Calculated properties

SnCa2O4 [No. 74], Sn-site Al (AlSn); r²SCAN with HSE06 band edges (remark: further charges may be stable); zero phonon line (electron capture at charge 0): 2.24 eV; relaxation energy (electron capture at charge 0): 1.06 eV; mean phonon energy (electron capture at charge 0): 58 meV; lower bound on the Huang Rhys factor (electron capture at charge 0): 18.4; classical barrier to nonradiative capture (electron capture at charge 0): 0.33 eV; emission peak if radiative (electron capture at charge 0): 1.19 eV
Zn2MoO7Te [No. 4], Zn-site Co (CoZn), 2a (0.02, 0, 0.26); r²SCAN with HSE06 band edges; zero phonon line (electron capture at charge +1): 3.10 eV; relaxation energy (electron capture at charge +1): 0.69 eV; mean phonon energy (electron capture at charge +1): 72 meV; lower bound on the Huang Rhys factor (electron capture at charge +1): 9.7; classical barrier to nonradiative capture (electron capture at charge +1): 2.08 eV; emission peak if radiative (electron capture at charge +1): 2.41 eV